amorphous mixed oxide of indium, gallium and zinc in the atomic proportions 1:3:6, O atom (bonded to 2 Ga and 1 Zn; 2.93 Å from the defect) at an O vacancy holding one H (charge +1; as H on metal; the missing O was bonded to 1 Ga and 3 Zn; nearest metals Ga at 1.7 Å, Zn at 2.1 Å, Zn at 2.4 Å, Zn at 2.8 Å and Zn at 3.3 Å) / DFT (r2SCAN) (remark: such values missed their lab check; a learned potential made the glass) / ¹⁷O C_Q 5.69 MHz / electric-field-gradient (EFG) asymmetry η 0.47
amorphous InGaZnO4 of low density (5.53 g/cm³), O atom (bonded to 1 In, 1 Ga and 1 Zn; 2.78 Å from the defect) at an O vacancy (charge 0; the missing O was bonded to 1 In, 2 Ga and 1 Zn; nearest metals Ga at 1.7 Å, Zn at 1.8 Å, In at 2.4 Å, Ga at 2.5 Å and Ga at 3.4 Å) / DFT (r2SCAN) (remark: such values missed their lab check; a learned potential made the glass) / ¹⁷O C_Q 4.70 MHz / electric-field-gradient (EFG) asymmetry η 0.50
amorphous mixed oxide of indium, gallium and zinc in the atomic proportions 4:1:1, O atom (bonded to 4 In; 2.94 Å from the defect) (the higher in coupling of 2 such) at interstitial H (charge +1; as a hydroxyl; nearest metals In at 2.5 Å, In at 2.6 Å, In at 2.8 Å, Ga at 3.1 Å and In at 3.1 Å) / HSE06 on r2SCAN geometries (remark: such values missed their lab check; a learned potential made the glass; the sign means little, as η is near 1) / ¹⁷O C_Q 2.83 MHz
amorphous mixed oxide of indium, gallium and zinc in the atomic proportions 1:2:1, O atom (bonded to 1 In, 1 Ga and 1 Zn at 1.92 to 2.03 Å), defect-free, quenched sample 3 / LAK on r2SCAN geometries (remark: such values missed their lab check; a learned potential made the glass) / ¹⁷O C_Q 3.32 MHz